Calculated properties

Mg2PdAl [P63/mmc], (0001) surface, 12.9 Å film; r2SCAN+SOC (remark: doubtful); density of states N(E) averaged over approximately E_F ± 0.2 eV 0.328 states/eV per atom
B1 Cr2 Pt6, slab model of the (111) surface, thickness ≈ 14 Å, indices referred to the ordered cell, W substituted for the outermost Cr; DFT (PBEsol); magnetic moment 0.62 Bohr magnetons per atom
Al1 As1 In1 Sb1 (11-20) surface [#156], 4.3 Å thick film; HLE16; IP 6.40 eV
S3 Sc2 Y1 (10-10) surface [#164], 9.6 Å thick film; DFT-LDA (remark: doubtful: it includes the strain energy of another functional's geometry); surface energy per unit area 1.54 J/m²
Sb4S3SeTe2 [Cm], Bi substituting for Sb (next to 6 Te), 1 in 12; rVV10; energy of substitution -0.18 eV
Mo1 Ru2 Si3 Zr3 (010) surface [#38], 11.8 Å thick film; DFT (PBEsol); workfunction 4.00 eV
Ga2 Pt2 Zn1, slab model of the (100) surface, thickness ≈ 14 Å, indices referred to the ordered cell, In substituted for the outermost Ga; DFT (PBEsol); density of states N(E) averaged over approximately E_F ± 0.2 eV 0.355 states/eV per atom
P1 Sr2 [#166]; DFT (PBEsol); density of states N(E) averaged over approximately E_F ± 0.2 eV 0.548 states/eV per atom; average electron speed at the Fermi level 3.250 10⁵ m/s